First-principles data

adsorbate-free β-Ga$_2$O$_3$(010), C atom (in C4F5; bonded to 2 F and C, and to Ga of the surface) of reacted hexafluorobutadiene (split into F (on Ga) and C4F5 (on Ga and O)), coverage 0.73 per nm²
functional: PBEsol ΔSCF on r2SCAN+rVV10 geometries
remark: its lab check passed, but had no case like this; the surface is metastable, as it has a lower form; other products may be lower
C 1s binding energy (referenced to the vacuum level of the adsorbate-free surface, calibrated to one measured line): 293.91 eV

clean m-HfO$_2$(001), C atom (in C2H5O; bonded to 3 H and C) of reacted Si(OEt)4 (split into C6H15O3Si (on Hf and O) and C2H5O (on Hf)), coverage 0.95 per nm²
functional: HSE06 ΔSCF on r2SCAN+rVV10 geometries
remark: its lab check passed, but had no case like this; the surface is metastable, as it has a lower form; other products may be lower
C 1s binding energy (referenced to the vacuum level of the adsorbate-free surface, calibrated to one measured line): 290.54 eV

silanol-terminated SiO$_2$ (α-cristobalite, (101) face) with 4.9 single ≡Si–OH sites per nm², C atom (bonded to 3 H and C; one of 4 alike) of intact adsorbed Zr(OEt)4, coverage 0.61 per nm²
functional: r2SCAN ΔSCF on r2SCAN+rVV10 geometries
remark: its lab check passed, but had no case like this
C 1s binding energy (referenced to the vacuum level of the adsorbate-free surface, calibrated to one measured line): 290.16 eV

clean (100) facet of the cubic polymorph of TaN (distorted structure), C atom (bonded to 2 H, N and C; one of 4 alike) of intact adsorbed Zr(NEtMe)4, coverage 0.65 per nm²
functional: RPBE ΔSCF on r2SCAN+rVV10 geometries
remark: its lab check passed, but had no case like this; the thin slab distorts; the surface is metastable, as it has a lower form; the slab is probably too thin, so it may be 0.4 eV off; the hole is probably overscreened in this small cell
binding energy of the C 1s photoemission line (zero at the Fermi level, calibrated using one measured line): 286.42 eV

4H-SiC(0001), with one OH on each top Si atom, C atom (bonded to 3 H and Al; one of 2 alike) of intact adsorbed AlMe2(OiPr), coverage 1.02 per nm²
functional: PBEsol ΔSCF on r2SCAN+rVV10 geometries
remark: its lab check passed, but had no case like this; an idealized termination
C 1s binding energy (referenced to the vacuum level of the adsorbate-free surface, calibrated to one measured line): 287.89 eV
C 1s binding energy shift relative to the substrate peak: 0.02 eV

Ru(0001), with a quarter layer of O in hcp hollows (2×2), C atom (in C4H11NSi; bonded to 3 H and C; 3.3 Å above the adsorbate-free surface's top heavy atom) of reacted SiH3(NEt2) (split into C4H11NSi (on O and Ru) and 2 × H (on Ru)), coverage 0.99 per nm²
functional: r2SCAN ΔSCF on r2SCAN+rVV10 geometries
remark: its lab check passed, but had no case like this; other products may be lower; the hole is probably overscreened in this small cell
binding energy of the C 1s photoemission line (zero at the Fermi level, calibrated using one measured line): 284.96 eV

adsorbate-free β-Si$_3$N$_4$(0001), C atom (in C5MoO5; bonded to O and Mo, and to N of the surface; C-O 1.27 Å, C-Mo 2.06 Å, C-surface N 1.44 Å) of reacted Mo(CO)6 (split into C5MoO5 (on N and Si) and CO (on N and Si)), coverage 0.67 per nm²
functional: PBEsol ΔSCF on r2SCAN+rVV10 geometries
remark: its lab check passed, but had no case like this; the surface is metastable, as it has a lower form; other products may be lower; less sure, as electrons probably drifted into a level that the hole pulls down
C 1s binding energy (referenced to the vacuum level of the adsorbate-free surface, calibrated to one measured line): 292.69 eV

ZrO$_2$(-111) (monoclinic, hydroxylated, bridging OH at 4.5 nm⁻²), C atom (bonded to 2 C and S) of intact adsorbed PhSH, coverage 0.75 per nm²
functional: PBEsol ΔSCF on r2SCAN+rVV10 geometries
remark: its lab check passed, but had no case like this; at best metastable, as a reacted form is lower
C 1s binding energy (referenced to the vacuum level of the adsorbate-free surface, calibrated to one measured line): 290.55 eV

adsorbate-free W(110), C atom (in CH3; bonded to 3 H, and to 3 W of the surface) of the adsorbed product of the step GaMe3 → GaMe2* + Me*, coverage 0.88 per nm²
functional: r2SCAN ΔSCF on r2SCAN+rVV10 geometries
remark: its lab check passed, but had no case like this; the product may have lower forms
binding energy of the C 1s photoemission line (zero at the Fermi level, calibrated using one measured line): 284.44 eV

hydroxylated α-Al2O3(0001), with 15.3 bridging OH per nm², C atom (in a molecule with no bond to the surface; bonded to 4 C) of intact adsorbed tBuCOOH, coverage 0.73 per nm²
functional: HSE06 ΔSCF on r2SCAN+rVV10 geometries
C 1s binding energy (referenced to the vacuum level of the adsorbate-free surface, calibrated to one measured line): 290.27 eV

adsorbate-free Co(0001), C atom (bonded to 2 C and S, and to Co of the surface) of intact adsorbed PhSH, coverage 1.19 per nm²
functional: PBEsol ΔSCF on r2SCAN+rVV10 geometries
remark: its lab check passed, but had no case like this; at best metastable, as a reacted form is lower
binding energy of the C 1s photoemission line (zero at the Fermi level, calibrated using one measured line): 284.96 eV

adsorbate-free Cu(110), C atom (in CO; bonded to O, and to Cu of the surface) of the adsorbed product of the step CoCp(CO)2 → Co(C5H5)(CO)* + CO*, coverage 0.93 per nm²
functional: RPBE ΔSCF on r2SCAN+rVV10 geometries
remark: its lab check passed, but had no case like this; the product may have lower forms
binding energy of the C 1s photoemission line (zero at the Fermi level, calibrated using one measured line): 285.94 eV

OH-terminated amorphous InGaZnO$_4$ (6.9 OH nm⁻²), C atom (bonded to 2 H, C and Zn; one of 2 alike) of intact adsorbed ZnEt2, coverage 0.43 per nm²
functional: HSE06 ΔSCF on r2SCAN+rVV10 geometries
remark: its lab check passed, but had no case like this; one small patch, and a learned potential made the glass; the surface is metastable, as it has a lower form
C 1s binding energy (referenced to the vacuum level of the adsorbate-free surface, calibrated to one measured line): 288.27 eV

Ir(111) with a quarter monolayer of O adsorbed at fcc hollows in a (2×2) pattern, C atom (in C4H12N2Si; bonded to 3 H and N; one of 4 alike) of reacted SiH2(NMe2)2 (split into C4H12N2Si (on Ir and O), H (on O) and H (on Ir)), coverage 0.98 per nm²
functional: RPBE ΔSCF on r2SCAN+rVV10 geometries
remark: its lab check passed, but had no case like this; other products may be lower; the hole is probably overscreened in this small cell
binding energy of the C 1s photoemission line (zero at the Fermi level, calibrated using one measured line): 285.94 eV

pristine Cu$_2$O(111), C atom (bonded to 3 H and N; one of 4 alike) of intact adsorbed SiMe2(NMe2)2, coverage 0.81 per nm²
functional: r2SCAN ΔSCF on r2SCAN+rVV10 geometries
remark: its lab check passed, but had no case like this; another termination may be more stable; the surface is metastable, as it has a lower form
C 1s binding energy (referenced to the vacuum level of the adsorbate-free surface, calibrated to one measured line): 290.88 eV

adsorbate-free Pt(111), C atom (in C11H10Co2O5; bonded to O and Co; C-O 1.14 Å, C-Co 1.75 Å) of the adsorbed product of the step CCTBA → CO* + C11H10Co2O5* (CCTBA dissociates at its Co-C bond), coverage 0.94 per nm²
functional: RPBE ΔSCF on r2SCAN+rVV10 geometries
remark: its lab check passed, but had no case like this; the program warned about the relaxation's electronic state; the product may have lower forms
binding energy of the C 1s photoemission line (zero at the Fermi level, calibrated using one measured line): 285.59 eV